At the r2SCAN meta-GGA level, a Ga atom (with a share of the trapped electrons; neighbours O at 1.86 and 1.87 Å; nearest metal Ga at 2.56 Å; 3.53 Å from the defect) at an O vacancy holding one H (charge -1; as H on metal; the missing O was bonded to 1 Ga and 2 Zn; nearest metals Ga at 1.8 Å, Zn at 2.0 Å, Zn at 2.7 Å, Ga at 3.0 Å and Ga at 3.3 Å) in melt-quenched amorphous InGaZnO₄ (quench rate 3 K/ps) (remark: a learned potential made the glass; metals trap two of the electrons, and in HSE06 such forms are almost never as stable as charge +1; includes a lasting rearrangement of the glass) shows a n_s(defect) − n_s(no defect) within the same atom's sphere of 0.23.